Crystal, Symmetry, Case, Theory, Remark, Result
HfGeTi2O8, P3, "N substituting for O (next to 1 Hf and 1 Ti), 4.17% N", DFT (r2SCAN), -, total spin magnetic moment of the cell 1 μB
Na3H6VO7, R3, "neutral Va_Na defect, 34-atom supercell", DFT (PBEsol), doubtful, total spin magnetic moment of the cell 0.066 μB; largest local magnetic moment (spin contribution) 0.134 μB